AuGaNi (P4mm, no. 99) by r²SCAN+rVV10 => bulk modulus 169 GPa